{"compound": "Cu", "method": "WC+SOC", "density of electronic states g(E) within roughly 0.4 eV on either side of the Fermi level [states/eV per atom]": 0.306}
{"compound": "TiN", "method": "r²SCAN", "density of electronic states g(E) within roughly 0.4 eV on either side of the Fermi level [states/eV per atom]": 0.412}
{"compound": "monoclinic Pb4TeSSe2", "space_group": "P21/m", "system": "(2+2) SL", "method": "SevenNet-l3i5 (machine-learned potential)", "mean atomic volume [A^3/atom]": 31}
{"compound": "monoclinic MoW3", "space_group": "P2/m", "method": "GGA-PBEsol", "mean atomic volume [A^3/atom]": 16}
{"compound": "monoclinic Ni2Ir2GeSi3", "space_group": "Pm", "method": "GGA-PBEsol", "mean bond length at the Ir site for 10-fold coordination [Å]": 2.602}
{"compound": "monoclinic Ge4SSeTe2", "space_group": "Pm", "method": "r²SCAN+rVV10", "enthalpy of formation [eV/atom]": -0.1}
{"compound": "tetragonal Bi2O2S", "space_group": "I4/mmm", "method": "MACE-MPA-0 (machine-learned potential)", "enthalpy of formation [eV/atom]": -1.1}
{"compound": "monoclinic Al3P2As", "space_group": "Cm", "method": "GGA-PBEsol", "m_h* (harmonic average over directions) [m0]": 0.360}
{"compound": "GaInSSe", "system": "two-dimensional structure, 2L, parallel, top-layer Se over bottom-layer S", "method": "MACE-MPA-0+D3(BJ) (machine-learned potential)", "binding energy per unit area between the two layers [J m⁻²]": 0.196}
{"compound": "monoclinic Al2Y2SiGe", "space_group": "C2/m", "system": "(2+2) SL", "method": "GGA-PBE", "density of electronic states g(E) within roughly 0.4 eV on either side of the Fermi level [states/eV per atom]": 0.303}
{"compound": "tetragonal Sn2Cs2IBr4Cl", "space_group": "P4/mmm", "system": "(1+1) SL", "method": "r²SCAN", "mean atomic volume [A^3/atom]": 41}
{"compound": "rhombohedral Ni2SeS", "space_group": "R3m", "system": "(1+1) SL", "method": "LAK", "density of electronic states g(E) within roughly 0.4 eV on either side of the Fermi level [states/eV per atom]": 0.510}